| Crystal | System | Method | Remark | Result |
|---|---|---|---|---|
| otherwise clean GaN(10-10) surface | reaction GaCl3(g) + NH2* → NH(GaCl2)* + HCl(g) (exchange with a surface group; the two bonds swap partners) at a surface Ga atom, H on an adjacent N, 1.32 nm² surface cell | r2SCAN+rVV10 | - | zero-point energy correction to the adsorption energy before reaction 0.09 eV |
| dimerized Ge(100)-(2×1) with one terminal Ge-H bond per dimer atom | etch step (*Ge)2(*GeH)GeH + Br(g) → (*Ge)2(*GeH)Ge• + HBr(g) (Br• taking H), 1.28 nm² supercell | r2SCAN+rVV10 | a state is metallic, and so sensitive to the k-mesh; the gas has taken charge in one state, which semilocal DFT tends to put too low; without the halogen atom's spin-orbit coupling | ZPE correction to the reactant adsorption energy 0.01 eV |
| otherwise H-covered Si(001)-2×1 with unrebonded SB steps | reaction Ge2H6(g) → GeH3* + GeH3* (dissociative adsorption) at two neighbouring atoms of a step's edge (bare Si and bare Si), 4.73 nm² cell | r2SCAN+rVV10 | - | zero-point energy correction to the adsorption energy before reaction 0.01 eV; zero-point correction to ΔE<sub>rxn</sub>, from the separated reactants to the product 0.05 eV |